Calculated properties

α-cristobalite SiO2(101) with 4.9 single silanols per nm², band of the antisymmetric N-H stretch of weakly hydrogen-bonded NH2 bonded to N (one mode per cell) at the reacting site after the step O-MoCl4* + N2H4 → O-MoCl3(NHNH2)* + HCl (earlier: MoCl5 binds at O-H and loses Cl as HCl), 1.6 nm² cell / r2SCAN+rVV10 (remark: such values missed their lab check in r2SCAN+rVV10; the product may have lower forms; rough for a hydrogen-bonded group) / anharmonic wavenumber ν̃_anh (Morse approximation) 3427 cm^-1
amorphous InGaZnO4 slab bearing 6.9 OH per square nanometer of surface, band of the O-H stretch of weakly hydrogen-bonded OH bonded to In and Zn (one mode per cell) at the reacting site after the step O-H* + O-SiH2(NEt2)* → (O)2SiH2* + HNEt2 (earlier: SiH2(NEt2)2 binds at O-H and loses NEt2 as HNEt2), cell area 1.2 nm² / r2SCAN+rVV10 (remark: such values missed their lab check in r2SCAN+rVV10; one small patch, and a learned potential made the glass; the product may have lower forms; rough for a hydrogen-bonded group) / anharmonic wavenumber ν̃_anh (Morse approximation) 3524 cm^-1